compound & symmetry & theory & average volume per atom [Å³ per atom] \\
\hline
ScPt2 & Fd-3m & LDA & 16.7 \\